Simulation summary

| formula | system | functional | remark | result |
|---|---|---|---|---|
| a-SiO2 (normal density, bond-switching model) | one Ne atom | transition-state theory on rev-vdW-DF2 on r²SCAN+rVV10 geometries | the same calculation in r2SCAN+rVV10 missed its lab check on average over such films; the glass is a bond-switching model; uncertain by an order of magnitude or more; this model of silica is too open, and so too permeable; in some cells the top is approximate, as no saddle converged | log₁₀[P/(mol m⁻¹ s⁻¹ Pa⁻¹)] for the dilute gas at 25 °C, 5-cell median -18.4; log₁₀[P/(mol m⁻¹ s⁻¹ Pa⁻¹)] for the dilute gas at 200 °C, 5-cell median -16.7; log₁₀[P/(mol m⁻¹ s⁻¹ Pa⁻¹)] for the dilute gas at 400 °C, 5-cell median -15.8; log₁₀[P/(mol m⁻¹ s⁻¹ Pa⁻¹)] for the dilute gas at 900 °C, 5-cell median -14.8 |
| amorphous SiOCN with 11% H (modelled as Si40O40N18C10H14) | one He atom | transition-state theory on r²SCAN on r²SCAN+rVV10 geometries | not checked against measurements; the glass is a bond-switching model; uncertain by an order of magnitude or more; a real film may be far more permeable | log₁₀[P/(mol m⁻¹ s⁻¹ Pa⁻¹)] for the dilute gas at 25 °C, 5-cell median -17.8; log₁₀[P/(mol m⁻¹ s⁻¹ Pa⁻¹)] for the dilute gas at 200 °C, 5-cell median -16.1; log₁₀[P/(mol m⁻¹ s⁻¹ Pa⁻¹)] for the dilute gas at 400 °C, 5-cell median -15.2 |